First-principles data

At the r2SCAN+U level, AlCrW2O8 in P2/c shows an electron mass (at 7° from c) of 1.5 m_e, an electron mass (along b) of 4.7 m_e and an electron mass (at 7° from the normal to the bc plane) of 15 m_e. At the r²SCAN level, Pb3P4O13 in P-1 shows an electron mass (at 13° from c) of 0.64 m_e, an electron mass (at 7° from [1−10]) of 0.99 m_e and an electron mass (at 25° from [111]) of 1.3 m_e. At the r²SCAN level, Pb2CdPuO6 in C2/m shows an electron mass (along c) of 5.7 m_e, an electron mass (normal to the bc plane) of 30 m_e and an electron mass (along b) of 47 m_e. According to r²SCAN, scheelite-type HfGeO4 has an electron mass (in the ab plane) of 0.68 m_e and an electron mass (along c) of 2.2 m_e. At the r2SCAN+U+rVV10 level, CoAlCl6 in C2 shows an electron mass (at 7° from [101]) of 3.3 m_e, an electron mass (along b) of 7.4 m_e and an electron mass (at 9° from [10−1]) of 22 m_e. At the r²SCAN level, ordered K1.5Na0.5AgH3 in P-3m1 shows an electron mass (in the ab plane) of 0.85 m_e and an electron mass (along c) of 0.95 m_e. At the r2SCAN+rVV10 level, Rb2ScPuS4 in P2/m shows an electron mass (along b) of 5.6 m_e and an electron mass (along a) of 9.4 m_e. According to r²SCAN, lead chlorapatite (Pb5(PO4)3Cl) has an electron mass (in the ab plane) of 0.71 m_e and an electron mass (along c) of 0.64 m_e. At the r²SCAN level, AgMgF3 in R-3 shows an electron mass (in the ab plane) of 0.61 m_e and an electron mass (along c) of 0.54 m_e. At the r2SCAN+rVV10 level, TlPbBiS3 in P2_1/m shows an electron mass (along b) of 0.19 m_e, an electron mass (at 7° from the normal to the ab plane) of 0.21 m_e and an electron mass (at 7° from a) of 0.30 m_e. According to r²SCAN, Zn2MnPd2O8 in C2/m has an electron mass (at 3° from the normal to the ab plane) of 0.71 m_e, an electron mass (along b) of 2.1 m_e and an electron mass (at 3° from a) of 2.8 m_e. At the r2SCAN+rVV10 level, Na3Ba2EuBiSb2 in Amm2 shows an electron mass (along a) of 0.11 m_e, an electron mass (along b) of 0.71 m_e and an electron mass (along c) of 1.4 m_e.